DFT results

r2SCAN run on intermetallic Mg2YAg in F-43m, cubic, (110) face, 9.9-Å-thick slab finished: avg. NN distance r_NN = 2.907 Å, separation of the film's two opposite outermost atomic planes = 9.676 Å, shortest nearest-neighbor distance = 2.762 Å